{"formula": "trigonal Sc2Ti5Ge2N10", "sg": "P-3m1", "xc": "r2SCAN", "density [g/cm³]": 5.09, "energy above competing phases [meV/atom]": 33, "cohesive energy [eV/atom]": 6.09, "states at Fermi level [per eV per atom]": 0.24}
{"formula": "rhombohedral Ca2Hg9Zn8", "sg": "R-3m", "xc": "r2SCAN", "highest vibration at Γ, without the longitudinal shift [cm⁻¹]": 198, "lowest optical vibration [cm⁻¹]": -5}
{"formula": "orthorhombic YbBe8As2P4", "sg": "Immm", "xc": "r2SCAN", "remark": "without spin-orbit coupling", "computed band gap [eV]": 0.12}
{"formula": "stannite Cu2ZnSiTe4", "case": "temperature: 600, bands: hse06, carriers: holes, doping: 19", "xc": "phonons at Γ and the response to a field (r²SCAN+rVV10)", "static permittivity, as AMSET was given it": 12.6, "polar phonon's effective energy [meV]": 25}
{"formula": "monoclinic Be5O5H", "sg": "Cm", "xc": "r2SCAN", "density [g/cm³]": 2.68, "energy above competing phases [meV/atom]": 143, "cohesive energy [eV/atom]": 5.79}
{"formula": "cubic FeHfTe", "sg": "F-43m", "xc": "r2SCAN", "density [g/cm³]": 11.03, "energy above competing phases [meV/atom]": 282, "cohesive energy [eV/atom]": 4.77}
{"formula": "chalcopyrite zinc germanium nitride", "case": "temperature: 300, mass of: N, mass: 7.0", "xc": "Boltzmann equation in r²SCAN, with N's mass set to 7", "mean lattice thermal conductivity at 300 K by the Boltzmann equation in r2SCAN, with one element's mass changed [W/(m K)]": 74.10, "lattice thermal conductivity in its best direction at 300 K by the Boltzmann equation in r2SCAN, with one element's mass changed [W/(m K)]": 81.12, "lattice thermal conductivity in its worst direction at 300 K by the Boltzmann equation in r2SCAN, with one element's mass changed [W/(m K)]": 70.59, "ratio of the best direction's lattice thermal conductivity to the worst's at 300 K by the Boltzmann equation in r2SCAN, with one element's mass changed": 1.15, "mean lattice thermal conductivity with one isotope of each element at 300 K by the Boltzmann equation in r2SCAN, with one element's mass changed [W/(m K)]": 87.04, "mean width of the phonons, as a share of their frequency, at 300 K by the Boltzmann equation in r2SCAN, with one element's mass changed [%]": 0.41}
{"formula": "Zr3B3N", "sg": "P-3m1", "xc": "r2SCAN", "volume [Å³/atom]": 11.8}
{"formula": "orthorhombic CuSc3O5", "sg": "Pbam", "xc": "r²SCAN+U", "density [g/cm³]": 4.54}
{"formula": "orthorhombic LaAsO", "sg": "Cmcm", "xc": "LDA", "formation energy [eV/atom]": -2.49}
{"formula": "GdCuO3", "sg": "Pbcm", "xc": "r2SCAN", "bulk modulus [GPa]": 141}
{"formula": "orthorhombic Ni4B3", "xc": "r2SCAN", "bulk modulus [GPa]": 277}